Calculated properties

tetragonal Cu2GaBSe4 (I-4) (temperature: 300) was studied in Boltzmann equation in the hybrid HSE06, where its mean lattice thermal conductivity at 300 K by the Boltzmann equation in HSE06 equals 4.74 W/(m K), its lattice thermal conductivity in its worst direction at 300 K by the Boltzmann equation in HSE06 equals 4.55 W/(m K), its ratio of the best direction's lattice thermal conductivity to the worst's at 300 K by the Boltzmann equation in HSE06 equals 1.13, its mean width of the phonons, as a share of their frequency, at 300 K by the Boltzmann equation in HSE06 equals 2.24 % and its share of the lattice thermal conductivity that is tunnelling between modes at 300 K by the Boltzmann equation in HSE06 equals 2.86 %.
orthorhombic ordered Mg0.5Cd0.5Se (Pmn2_1) (temperature: 300) was studied in Boltzmann equation in the hybrid HSE06, where its mean lattice thermal conductivity at 300 K by the Boltzmann equation in HSE06 equals 6.27 W/(m K), its lattice thermal conductivity in its worst direction at 300 K by the Boltzmann equation in HSE06 equals 5.19 W/(m K), its ratio of the best direction's lattice thermal conductivity to the worst's at 300 K by the Boltzmann equation in HSE06 equals 1.37, its mean width of the phonons, as a share of their frequency, at 300 K by the Boltzmann equation in HSE06 equals 1.20 % and its share of the lattice thermal conductivity that is tunnelling between modes at 300 K by the Boltzmann equation in HSE06 equals 1.00 %.
monoclinic YGa3N4 (Cm) (temperature: 300) was studied in Boltzmann equation in the hybrid HSE06, where its mean lattice thermal conductivity at 300 K by the Boltzmann equation in HSE06 equals 26.02 W/(m K), its lattice thermal conductivity in its worst direction at 300 K by the Boltzmann equation in HSE06 equals 17.80 W/(m K), its ratio of the best direction's lattice thermal conductivity to the worst's at 300 K by the Boltzmann equation in HSE06 equals 2.09, its mean width of the phonons, as a share of their frequency, at 300 K by the Boltzmann equation in HSE06 equals 0.70 % and its share of the lattice thermal conductivity that is tunnelling between modes at 300 K by the Boltzmann equation in HSE06 equals 0.00 %.
orthorhombic perovskite scandium orthoaluminate (temperature: 300) was studied in Boltzmann equation in the hybrid HSE06, where its mean lattice thermal conductivity at 300 K by the Boltzmann equation in HSE06 equals 10.88 W/(m K), its lattice thermal conductivity in its worst direction at 300 K by the Boltzmann equation in HSE06 equals 10.11 W/(m K), its ratio of the best direction's lattice thermal conductivity to the worst's at 300 K by the Boltzmann equation in HSE06 equals 1.15, its mean width of the phonons, as a share of their frequency, at 300 K by the Boltzmann equation in HSE06 equals 1.30 % and its share of the lattice thermal conductivity that is tunnelling between modes at 300 K by the Boltzmann equation in HSE06 equals 6.21 %.
orthorhombic Y3AuO (Pnma) (temperature: 300) was studied in Boltzmann equation in the hybrid HSE06 (remark: without scattering by electrons; metallic, and in good metals electrons carry most of the heat; the lattice part leaves out scattering by electrons, so may be too high), where its mean lattice thermal conductivity at 300 K by the Boltzmann equation in HSE06 equals 2.98 W/(m K), its lattice thermal conductivity in its worst direction at 300 K by the Boltzmann equation in HSE06 equals 2.65 W/(m K) and its ratio of the best direction's lattice thermal conductivity to the worst's at 300 K by the Boltzmann equation in HSE06 equals 1.25.
monoclinic Sr2LaSbO6 (P2_1/c) (temperature: 300) was studied in Boltzmann equation in the hybrid HSE06, where its mean lattice thermal conductivity at 300 K by the Boltzmann equation in HSE06 equals 2.19 W/(m K), its lattice thermal conductivity in its worst direction at 300 K by the Boltzmann equation in HSE06 equals 2.03 W/(m K), its ratio of the best direction's lattice thermal conductivity to the worst's at 300 K by the Boltzmann equation in HSE06 equals 1.19, its mean width of the phonons, as a share of their frequency, at 300 K by the Boltzmann equation in HSE06 equals 3.37 % and its share of the lattice thermal conductivity that is tunnelling between modes at 300 K by the Boltzmann equation in HSE06 equals 18.66 %.
rhombohedral GaAlAsP (R3m) (temperature: 300, grain: 20) was studied in Boltzmann equation in the hybrid HSE06, where its mean lattice thermal conductivity at 300 K by the Boltzmann equation in HSE06 equals 48.23 W/(m K), its lattice thermal conductivity in its worst direction at 300 K by the Boltzmann equation in HSE06 equals 40.05 W/(m K), its ratio of the best direction's lattice thermal conductivity to the worst's at 300 K by the Boltzmann equation in HSE06 equals 1.31, its mean width of the phonons, as a share of their frequency, at 300 K by the Boltzmann equation in HSE06 equals 0.37 %, its share of the lattice thermal conductivity that is tunnelling between modes at 300 K by the Boltzmann equation in HSE06 equals 0.20 % and its mean lattice thermal conductivity in HSE06 at 300 K in grains of 20 nm equals 7.95 W/(m K).
double perovskite strontium nickel molybdate (I4/m) (temperature: 300) was studied in Boltzmann equation in the hybrid HSE06 (remark: without scattering by spins), where its mean lattice thermal conductivity at 300 K by the Boltzmann equation in HSE06 equals 2.36 W/(m K), its lattice thermal conductivity in its worst direction at 300 K by the Boltzmann equation in HSE06 equals 2.27 W/(m K) and its ratio of the best direction's lattice thermal conductivity to the worst's at 300 K by the Boltzmann equation in HSE06 equals 1.12.
CuInSeS (I212121) (temperature: 300) was studied in Boltzmann equation in the hybrid HSE06, where its mean lattice thermal conductivity at 300 K by the Boltzmann equation in HSE06 equals 5.71 W/(m K), its lattice thermal conductivity in its worst direction at 300 K by the Boltzmann equation in HSE06 equals 5.52 W/(m K), its ratio of the best direction's lattice thermal conductivity to the worst's at 300 K by the Boltzmann equation in HSE06 equals 1.07, its mean width of the phonons, as a share of their frequency, at 300 K by the Boltzmann equation in HSE06 equals 2.87 % and its share of the lattice thermal conductivity that is tunnelling between modes at 300 K by the Boltzmann equation in HSE06 equals 1.87 %.
Within Boltzmann equation in the hybrid HSE06, tetragonal BeHgSi2As4 (I-4) (temperature: 300) is found to have a mean lattice thermal conductivity at 300 K by the Boltzmann equation in HSE06 of 10.71 W/(m K), a lattice thermal conductivity in its worst direction at 300 K by the Boltzmann equation in HSE06 of 9.27 W/(m K), a ratio of the best direction's lattice thermal conductivity to the worst's at 300 K by the Boltzmann equation in HSE06 of 1.23 and a mean width of the phonons, as a share of their frequency, at 300 K by the Boltzmann equation in HSE06 of 0.66 %.
Within Boltzmann equation in the hybrid HSE06, orthorhombic ordered Mg0.5Zn0.5S (Pna2_1) (temperature: 300) is found to have a mean lattice thermal conductivity at 300 K by the Boltzmann equation in HSE06 of 12.87 W/(m K), a lattice thermal conductivity in HSE06 at 300 K in the worst direction of 12.3 W/(m K), a ratio of the best direction's lattice thermal conductivity to the worst's at 300 K by the Boltzmann equation in HSE06 of 1.09, a mean width of the phonons, as a share of their frequency, at 300 K by the Boltzmann equation in HSE06 of 1.01 % and a share of the lattice thermal conductivity that is tunnelling between modes at 300 K by the Boltzmann equation in HSE06 of 1.34 %.
Within Boltzmann equation in the hybrid HSE06, tetragonal MgCdZn2Se4 (I-42m) (temperature: 300) is found to have a mean lattice thermal conductivity at 300 K by the Boltzmann equation in HSE06 of 7.94 W/(m K), a lattice thermal conductivity in its worst direction at 300 K by the Boltzmann equation in HSE06 of 7.70 W/(m K), a ratio of the best direction's lattice thermal conductivity to the worst's at 300 K by the Boltzmann equation in HSE06 of 1.05 and a mean width of the phonons, as a share of their frequency, at 300 K by the Boltzmann equation in HSE06 of 0.96 %.
monoclinic Cu2HgSiSeS3 (Cm) (temperature: 300) was studied in Boltzmann equation in the hybrid HSE06, where its mean lattice thermal conductivity at 300 K by the Boltzmann equation in HSE06 equals 1.67 W/(m K), its lattice thermal conductivity in its worst direction at 300 K by the Boltzmann equation in HSE06 equals 1.05 W/(m K), its ratio of the best direction's lattice thermal conductivity to the worst's at 300 K by the Boltzmann equation in HSE06 equals 1.91 and its mean width of the phonons, as a share of their frequency, at 300 K by the Boltzmann equation in HSE06 equals 4.27 %.
monoclinic BaW2O6 (C2/m) (temperature: 300) was studied in Boltzmann equation in the hybrid HSE06, where its mean lattice thermal conductivity at 300 K by the Boltzmann equation in HSE06 equals 5.32 W/(m K), its lattice thermal conductivity in its worst direction at 300 K by the Boltzmann equation in HSE06 equals 2.89 W/(m K), its ratio of the best direction's lattice thermal conductivity to the worst's at 300 K by the Boltzmann equation in HSE06 equals 2.36, its mean width of the phonons, as a share of their frequency, at 300 K by the Boltzmann equation in HSE06 equals 1.65 % and its share of the lattice thermal conductivity that is tunnelling between modes at 300 K by the Boltzmann equation in HSE06 equals 3.08 %.
monoclinic Na3Cu2FeO6 (C2/m) (temperature: 300, grain: 50) was studied in Boltzmann equation in the hybrid HSE06 (remark: without scattering by spins), where its mean lattice thermal conductivity at 300 K by the Boltzmann equation in HSE06 equals 4.40 W/(m K), its lattice thermal conductivity in its worst direction at 300 K by the Boltzmann equation in HSE06 equals 3.11 W/(m K), its ratio of the best direction's lattice thermal conductivity to the worst's at 300 K by the Boltzmann equation in HSE06 equals 2.05 and its mean lattice thermal conductivity in HSE06 at 300 K in grains of 50 nm equals 3.3 W/(m K).
tetragonal AgCuHgSiS4 (I-4) (temperature: 300) was studied in Boltzmann equation in the hybrid HSE06, where its mean lattice thermal conductivity at 300 K by the Boltzmann equation in HSE06 equals 1.12 W/(m K), its lattice thermal conductivity in its worst direction at 300 K by the Boltzmann equation in HSE06 equals 0.82 W/(m K), its ratio of the best direction's lattice thermal conductivity to the worst's at 300 K by the Boltzmann equation in HSE06 equals 1.54, its mean width of the phonons, as a share of their frequency, at 300 K by the Boltzmann equation in HSE06 equals 5.16 % and its share of the lattice thermal conductivity that is tunnelling between modes at 300 K by the Boltzmann equation in HSE06 equals 11.88 %.
Within Boltzmann equation in the hybrid HSE06, Lu2Sn2O7 (Fd-3m) (temperature: 300) is found to have a mean lattice thermal conductivity at 300 K by the Boltzmann equation in HSE06 of 2.32 W/(m K), a lattice thermal conductivity in its worst direction at 300 K by the Boltzmann equation in HSE06 of 2.32 W/(m K), a ratio of the best direction's lattice thermal conductivity to the worst's at 300 K by the Boltzmann equation in HSE06 of 1.00, a mean width of the phonons, as a share of their frequency, at 300 K by the Boltzmann equation in HSE06 of 5.77 % and a share of the lattice thermal conductivity that is tunnelling between modes at 300 K by the Boltzmann equation in HSE06 of 26.14 %.
Within Boltzmann equation in the hybrid HSE06, trigonal CaBi2O6 (P-31m) (temperature: 300) is found to have a mean lattice thermal conductivity at 300 K by the Boltzmann equation in HSE06 of 6.50 W/(m K), a lattice thermal conductivity in its worst direction at 300 K by the Boltzmann equation in HSE06 of 3.41 W/(m K), a ratio of the best direction's lattice thermal conductivity to the worst's at 300 K by the Boltzmann equation in HSE06 of 2.36, a mean width of the phonons, as a share of their frequency, at 300 K by the Boltzmann equation in HSE06 of 1.46 % and a share of the lattice thermal conductivity that is tunnelling between modes at 300 K by the Boltzmann equation in HSE06 of 2.88 %.
Within Boltzmann equation in the hybrid HSE06, cubic Mg6TiO8 (Fm-3m) (temperature: 300) is found to have a mean lattice thermal conductivity at 300 K by the Boltzmann equation in HSE06 of 11.57 W/(m K), a lattice thermal conductivity in its worst direction at 300 K by the Boltzmann equation in HSE06 of 11.57 W/(m K), a ratio of the best direction's lattice thermal conductivity to the worst's at 300 K by the Boltzmann equation in HSE06 of 1.00, a mean width of the phonons, as a share of their frequency, at 300 K by the Boltzmann equation in HSE06 of 1.60 % and a share of the lattice thermal conductivity that is tunnelling between modes at 300 K by the Boltzmann equation in HSE06 of 6.68 %.
Within Boltzmann equation in the hybrid HSE06, Ba3Zn2P4 (C2/m) (temperature: 300) is found to have a mean lattice thermal conductivity at 300 K by the Boltzmann equation in HSE06 of 1.97 W/(m K), a lattice thermal conductivity in its worst direction at 300 K by the Boltzmann equation in HSE06 of 1.57 W/(m K), a ratio of the best direction's lattice thermal conductivity to the worst's at 300 K by the Boltzmann equation in HSE06 of 1.56, a mean width of the phonons, as a share of their frequency, at 300 K by the Boltzmann equation in HSE06 of 3.08 % and a share of the lattice thermal conductivity that is tunnelling between modes at 300 K by the Boltzmann equation in HSE06 of 6.47 %.
larnite (calcium orthosilicate) (temperature: 300) was studied in Boltzmann equation in the hybrid HSE06, where its mean lattice thermal conductivity at 300 K by the Boltzmann equation in HSE06 equals 2.41 W/(m K), its lattice thermal conductivity in its worst direction at 300 K by the Boltzmann equation in HSE06 equals 2.16 W/(m K), its ratio of the best direction's lattice thermal conductivity to the worst's at 300 K by the Boltzmann equation in HSE06 equals 1.30, its mean width of the phonons, as a share of their frequency, at 300 K by the Boltzmann equation in HSE06 equals 3.24 % and its share of the lattice thermal conductivity that is tunnelling between modes at 300 K by the Boltzmann equation in HSE06 equals 28.97 %.
monoclinic Na5BiO5 (C2/m) (temperature: 300) was studied in Boltzmann equation in the hybrid HSE06, where its mean lattice thermal conductivity at 300 K by the Boltzmann equation in HSE06 equals 4.41 W/(m K), its lattice thermal conductivity in its worst direction at 300 K by the Boltzmann equation in HSE06 equals 3.11 W/(m K), its ratio of the best direction's lattice thermal conductivity to the worst's at 300 K by the Boltzmann equation in HSE06 equals 1.95, its mean width of the phonons, as a share of their frequency, at 300 K by the Boltzmann equation in HSE06 equals 2.64 % and its share of the lattice thermal conductivity that is tunnelling between modes at 300 K by the Boltzmann equation in HSE06 equals 8.24 %.
Within Boltzmann equation in the hybrid HSE06, zinc-blende aluminium arsenide (temperature: 300) is found to have a mean lattice thermal conductivity at 300 K by the Boltzmann equation in HSE06 of 97.84 W/(m K), a lattice thermal conductivity in its worst direction at 300 K by the Boltzmann equation in HSE06 of 97.84 W/(m K), a ratio of the best direction's lattice thermal conductivity to the worst's at 300 K by the Boltzmann equation in HSE06 of 1.00, a mean width of the phonons, as a share of their frequency, at 300 K by the Boltzmann equation in HSE06 of 0.25 % and a share of the lattice thermal conductivity that is tunnelling between modes at 300 K by the Boltzmann equation in HSE06 of 0.32 %. As measured, it has a thermal conductivity of 84 W/(m K) (sphalerite, 300 K).
Within Boltzmann equation in the hybrid HSE06, tetragonal CuIn2PS2 (I-4m2) (temperature: 300) is found to have a mean lattice thermal conductivity at 300 K by the Boltzmann equation in HSE06 of 8.39 W/(m K), a lattice thermal conductivity in its worst direction at 300 K by the Boltzmann equation in HSE06 of 7.30 W/(m K), a ratio of the best direction's lattice thermal conductivity to the worst's at 300 K by the Boltzmann equation in HSE06 of 1.22, a mean width of the phonons, as a share of their frequency, at 300 K by the Boltzmann equation in HSE06 of 2.32 % and a share of the lattice thermal conductivity that is tunnelling between modes at 300 K by the Boltzmann equation in HSE06 of 1.13 %.